strontium aluminum tantalate (space group P4/mmm) was studied in r²SCAN (remark: doubtful), where its electron effective mass equals 0.43 m0.